Simulation summary

At the r²SCAN level, the neutral As vacancy (V_As) (4-fold site) in NaBe4As3 (P4/mmm, tetragonal) (64-atom supercell) shows an avg. 1NN radial relaxation around the defect (+ outward, − inward) of -0.066 Å and a largest displacement magnitude among host-lattice atoms of 0.175 Å.
At the HSEsol level, LiMoOsAl(110) (F-43m, cubic) (slab thickness = 4.3 Å) (remark: doubtful: it includes the strain energy of another functional's geometry) shows a surface energy γ of 2.55 J m⁻².
According to OFR2, the neutral Rh vacancy (V_Rh) in Rh2InSi (P4/mmm, tetragonal) (32-atom supercell) has a N(E) within ~0.4 eV of EF of 0.351 states/eV per atom.
According to optB88-vdW, a Hf substitutional on Ti (Hf_Ti) in TiTaCo3Cu (R3m, rhombohedral) (1 of 4 replaced) (remark: doubtful: it includes the strain energy of another functional's geometry) has a substitution energy of -0.22 eV.
According to r²SCAN+rVV10, an In substitutional on Mn (In_Mn) in MgMnHfSe4 (Imma, orthorhombic) (1 of 4 replaced) (remark: doubtful: it includes the strain energy of another functional's geometry) has a substitution energy of 0.95 eV.
According to GGA-PBEsol, a sheet of NbW3Te8 has a heat of formation of -0.16 eV per atom.
According to HSE12s, an atomically thin sheet of In4Se3S (P2/m, monoclinic) (2-layer stack) has a calculated VBM–CBM gap of 1.99 eV.
At the r²SCAN level, a (100) film of BaPdSn3 (about 10 Å thick) shows a work function of 3.82 eV.
At the HSE level, Al substituting for Si (next to 2 Ge and 2 Si) in GeSi2 (P2/m) (1 in 16) shows a calculated largest spacing between adjacent energy levels near the Fermi level of 0.692 eV and a calculated electronic gap between occupied and empty levels of 0.000 eV.
According to TM, B11 TiAu (P4/nmm) has a N(E) within ~0.4 eV of EF of 0.578 states/eV per atom.
At the vdW-DF2 level, the neutral Cd vacancy (V_Cd) (site 2 of 2) in YCd2BiO6 (R3, rhombohedral) (30-atom supercell) shows a calculated largest spacing between adjacent energy levels near the Fermi level of 1.518 eV and a calculated electronic gap between occupied and empty levels of 0.062 eV.
At the SG4 level, a Cu substitutional on Nb (Cu_Nb) in cubic Laves phase NbCr2 (1 of 8 replaced) shows a substitution energy of 1.23 eV.